Crystal & Case & Theory & Remark & Result \\
\hline
unsupported 6-cation-layer HfO2 (001) slab cleaved from the monoclinic P21/c phase & 2×1 cell, bare, 2 Al_Hf + 1 V_O per 53 Å² cell, dopants in the second cation layer & r2SCAN+rVV10 & not checked against measurements & Al incorporation energy with corundum as the source and monoclinic HfO2 as the sink 0.853 eV per Al; change in vacuum-level discontinuity on dopant incorporation (surface near the dopants minus remote surface) 0.59 eV \\
a free-standing (0001) film of 7 cation layers cut from wurtzite (P63mc) GaN & 2×2 cell, with 3 × (OH⁻ added on the positive face and H⁺ added on the negative face), doped with 1 Al for Ga per 35 Å² cell, dopants in the outermost cation layer at the polarization's negative face & r2SCAN+rVV10 & not checked against measurements & solution energy (taking up wurtzite AlN and giving off wurtzite GaN) 0.016 eV per Al \\
unsupported (111) nanosheet comprising 6 cationic layers of orthorhombic Pca21-ZrO2 & polarization along c, 1 OH⁻ added on the face P points toward and 1 H⁺ on the face it points away from, 2 Al replacing Zr with 1 O vacancy per 46 Å² cell, dopants in the middle of the film & r2SCAN+rVV10 & not checked against measurements & Al incorporation energy with corundum as the source and monoclinic ZrO2 as the sink 1.312 eV per Al \\